Simulation summary

Compound & Space group & System & Method & Remark & Highest phonon wavenumber at q = 0 (without LO–TO splitting) [cm⁻¹] \\
\hline
monoclinic Mg$_2$CdI$_6$ & #12 & - & rVV10 & without LO-TO splitting & 227 \\
rhombohedral Nb$_2$GaC & #160 & - & HSE & without LO-TO splitting & 657 \\
monoclinic In$_4$AlGaN$_6$ & #6 & uniaxial strain ε = -1% along [100] & r²SCAN & without LO-TO splitting & 685 \\
tetragonal GaAl$_5$P$_6$ & #115 & external pressure of 3 GPa & GGA-PBEsol & without LO-TO splitting & 494 \\
orthorhombic ordered KCl$_{0.2}$I$_{0.8}$ & #71 & - & GGA-PBEsol & without LO-TO splitting & 143 \\
monoclinic In$_2$Ga$_2$AsP$_2$Sb & #3 & external pressure of 2 GPa & GGA-PBEsol & without LO-TO splitting & 326 \\
rhombohedral Ca$_2$RhPt$_3$ & #166 & under +4.5% shear between [1$\bar{1}$00] and [0001] & PET-OMat-S (machine-learned potential) & without LO-TO splitting & 234 \\
rhombohedral Ga$_3$AlBP$_5$ & #160 & - & GFN1-xTB (tight binding) & without LO-TO splitting & 652 \\